compound  space group  case  theory  result
TaMo  R-3m, no. 166  biaxial ε∥ = +4.5%, (0001) plane  LAK  density of states within about 0.2 eV of the Fermi energy 0.853 states/eV per atom
Ga4TeSeS2  P3m1  +1% biaxial strain in the (0001) plane  HSE06@PBE  calculated bandgap energy 0.94 eV